compound	space group	theory	result
Ti$_{3}$Ni$_{2}$Zn	#123	r²SCAN	V/N 14.0 Å³ per atom
Ti6CoAg	I4/mmm	r²SCAN	bulk modulus 131 GPa